formula  space group  method  result
ScMgCoPt  F-43m  DFT-r2SCAN  sizes of spin moments (with spin-orbit coupling, Co) 1.49 μB
Y2Fe2Rh2IrB4  Fmmm  DFT-r2SCAN  sizes of spin moments (with spin-orbit coupling, Fe) 2.20 μB
CaFe2NpO6  P1  r2SCAN+U  sizes of spin moments (with spin-orbit coupling, Fe) 3.39 μB; sizes of spin moments (with spin-orbit coupling, Np) 1.09 μB; net spin moment (with spin-orbit coupling) 0.94 μB per formula unit
Rb3Cr2NpSe6  C2/m  r2SCAN+rVV10  sizes of spin moments (with spin-orbit coupling, Cr) 3.11 μB; sizes of spin moments (with spin-orbit coupling, Np) 3.43 μB; net spin moment (with spin-orbit coupling) 9.87 μB per formula unit
Tl2MnTi2Se6  C2/m  r2SCAN+rVV10  sizes of spin moments (with spin-orbit coupling, Mn) 4.25 μB; sizes of spin moments (with spin-orbit coupling, Ti) 0.17 μB; net spin moment (with spin-orbit coupling) 4.99 μB per formula unit
ordered Cs1.5K0.5NpTe3  C2/m  r2SCAN+rVV10  sizes of spin moments (with spin-orbit coupling, Np) 3.12 μB
Na3YPu2Se6  C2/m  r2SCAN+rVV10  sizes of spin moments (with spin-orbit coupling, Pu) 4.63 μB; net spin moment (with spin-orbit coupling) 9.70 μB per formula unit
PtScF6  P-1  DFT-r2SCAN  sizes of spin moments (with spin-orbit coupling, Pt) 0.54 μB
Li4SnRuO6  C2  DFT-r2SCAN  sizes of spin moments (with spin-orbit coupling, Ru) 1.14 μB; net spin moment (with spin-orbit coupling) 1.99 μB per formula unit
Mn2Au6In  C2/m  DFT-r2SCAN  sizes of spin moments (with spin-orbit coupling, Mn) 4.24 μB; net spin moment (with spin-orbit coupling) 8.68 μB per formula unit
Y3SnCN  P-3m1  DFT-r2SCAN  sizes of spin moments (with spin-orbit coupling, C) 0.17 μB; net spin moment (with spin-orbit coupling) 0.22 μB per formula unit
Li2RhOsO6  R3  DFT-r2SCAN  sizes of spin moments (with spin-orbit coupling, Os) 0.24 μB; net spin moment (with spin-orbit coupling) 0.55 μB per formula unit